Computed values

As2S2Se (R3m), +0.5% biaxial strain in the (0001) plane
functional: rev-vdW-DF2
volume: 21.4 Å³/atom

Al2PSb (I-42d, no. 122), under uniaxial strain of -2.4% in the [100] direction, other dimensions fixed
functional: GLLB-SC
effective mass of electrons: 0.34 m_0

Au4Cu4Ge (I4/mmm, no. 139)
functional: DFT (r2SCAN)
volume: 15.0 Å³/atom

In2Ga2P3Sb (Cm, no. 8)
functional: SevenNet-0 (machine-learned potential)
remark: without LO-TO splitting
ω_max(Γ): 316 cm-1